Compound & Space group & System & Method & Remark & Result \\
\hline
GeH3Cl & Cmc21 & at 1 GPa & HSE06+D3 & doubtful & hole mass (harmonic mean over directions) 1.280 m_e \\
Sr$_2$CaMgCl$_8$ & Cmmm, orthorhombic & -1% biaxial strain in the (100) plane & GGA-PBEsol & - & calculated smallest direct gap 4.733 eV \\